DFT results

Crystal, Symmetry, Case, Functional, Remark, Formation energy [eV]
Mg2O3Zn, P-3m1, "neutral H interstitial, 24-atom supercell under +3% (0001) biaxial strain ({111} of the parent cubic lattice), pure-element chemical potentials", DFT-LDA, doubtful: it includes the strain energy of another functional's geometry, 2.1
α-O2Te, -, "neutral missing Te atom, in the tellurium-rich limit, using a cell of 24 atoms", r2SCAN+D4, doubtful: it includes the strain energy of another functional's geometry, 5.7
SrAu2, P6/mmm, "neutral Au interstitial, 36-atom cell, Sr-rich", revTPSS, doubtful: it includes the strain energy of another functional's geometry, 1.3
CSi, I-4m2, "neutral missing Si atom, biaxially strained by +1% in the (001) plane, supercell of 32 atoms, silicon-rich", SCAN, doubtful: it includes the strain energy of another functional's geometry, 7.7
Bi2O2Se, I4/mmm, "neutral Se vacancy, 25-atom cell, from the pure elements", MACE-MPA-0 (machine-learned potential), -, 1.6
Ge2HfO8Sn, Cmm2, "neutral Hf on the Ge site (site 2 of 2), 24-site supercell, all Δμ = 0 relative to the elemental phases", DFT-LDA, doubtful: it includes the strain energy of another functional's geometry, -5.5
BrCrO, Pmmn, "neutral missing Cr atom, 24-site supercell, all Δμ = 0 relative to the elemental phases", rev-vdW-DF2, -, 2.8
C3Si2Ti, I-4m2, "neutral missing Ti atom, 54-site supercell, all Δμ = 0 relative to the elemental phases", DFT (PBE), -, 6.7
zinc-blende CdTe, F-43m, "neutral Te vacancy, 32-atom cell, Cd-rich", DFT-LDA, doubtful, 2.0
MoTaTe4, P-6m2, "neutral missing Te atom (next to 3 Ta), 24-site supercell, all Δμ = 0 relative to the elemental phases", r2SCAN+rVV10, doubtful: it includes the strain energy of another functional's geometry, 2.5
AlIn2N3, Cmc2_1, "neutral missing Al atom, 24-site supercell, all Δμ = 0 relative to the elemental phases", revPBE+D3(BJ), doubtful: it includes the strain energy of another functional's geometry, 9.0
ordered Sc0.125Ga0.5Al0.375N, Pm, "neutral missing N atom (site 1 of 8), 32-site supercell, all Δμ = 0 relative to the elemental phases", r2SCAN meta-GGA, -, 3.3
zinc-blende GaSb, -, "neutral Sb on the Ga site, in the antimony-rich limit, using a cell of 32 atoms", PET-OMat-S (machine-learned potential), -, 1.2
pyrochlore La2Ti2O7, Fd-3m, "neutral La vacancy, 44-atom cell, from the pure elements", PET-OMat-S (machine-learned potential), -, 11.7
O6Pb2TaTi, P4/mmm, "neutral interstitial Ti, 30-site supercell, all Δμ = 0 relative to the elemental phases", r2SCAN meta-GGA, -, 2.7
ordered SnS0.5Se1.5, P-1, "neutral missing Se atom (site 3 of 3), 24-site supercell, all Δμ = 0 relative to the elemental phases", rev-vdW-DF2, doubtful: it includes the strain energy of another functional's geometry, 1.0
Al3CuPt, P3m1, "neutral missing Pt atom, referenced to the elemental phases, 45 atoms per supercell, biaxial ε∥ = +2% in (0001)", DFT (PBE), -, 3.1
PdSbSc, Imm2, "neutral missing Pd atom, +0.75% biaxial strain in the (110) plane of the ordered structure, 24-atom supercell, referenced to the pure elements", DFT-LDA, doubtful: it includes the strain energy of another functional's geometry, 2.1
Al5TaTi2, P4/mmm, "neutral missing Ta atom, 32-site supercell, all Δμ = 0 relative to the elemental phases", DFT (PBEsol), -, 1.6
BiIn2GaO6, R3, "neutral In vacancy (site 1 of 2), 30-atom cell, from the pure elements", DFT-LDA, doubtful: it includes the strain energy of another functional's geometry, 6.2
ordered Cd0.2Mg0.8S, Cm, "neutral missing S atom (site 4 of 5), 30-site supercell, all Δμ = 0 relative to the elemental phases", PET-OMat-S (machine-learned potential), -, 3.6
N2TaV, P3, "neutral missing vanadium atom (site 3 of 3), 36-site supercell, all Δμ = 0 relative to the elemental phases", MACE-MPA-0 (machine-learned potential), -, 2.0
Ge2Si, P3m1, "neutral Si interstitial, 36-atom cell, Si-rich", PET-OMat-S (machine-learned potential), -, 3.2
stishovite (O2Si), P4_2/mnm, "neutral missing Si atom, in the oxygen-rich limit, using a cell of 24 atoms", WC, doubtful: it includes the strain energy of another functional's geometry, 5.9